Computed values

According to r2SCAN+U, Ti12Sr16O39 in P1, #1 has a ΔHf of -3.39 eV/atom.

According to r2SCAN meta-GGA, Pa2Li3KS6 in C2/m, #12 has a ΔHf of -1.68 eV/atom.

According to r2SCAN meta-GGA, LuNiGe2 in Immm has a ΔHf of -0.66 eV/atom.

At the r2SCAN meta-GGA level, Ag3RuSc2 in P4/mmm, #123 shows a ΔHf of -0.36 eV/atom.

According to r2SCAN+U+rVV10, VInCaCl6 in P312, #149 has a ΔHf of -1.75 eV/atom.

According to r2SCAN meta-GGA, ZrNi4Si2 in P42/mnm has a ΔHf of -0.67 eV/atom.

At the r2SCAN meta-GGA level, NbMnRuSn in F-43m shows a ΔHf of -0.18 eV/atom.

At the r2SCAN meta-GGA level, In4Zr5Mg in P4/mmm, #123 shows a ΔHf of -0.33 eV/atom.

According to r2SCAN meta-GGA, La2Fe2Si2N in C2/m has a ΔHf of -0.75 eV/atom.

At the r2SCAN+rVV10 level, FrCdCmTe3 in Cmcm, #63 shows a ΔHf of -1.23 eV/atom.

According to r2SCAN meta-GGA, Na2AuGa3 in Cm has a ΔHf of -0.30 eV/atom.

According to r2SCAN+U, MoHoSr2O6 in P21/c, #14 has a ΔHf of -3.10 eV/atom.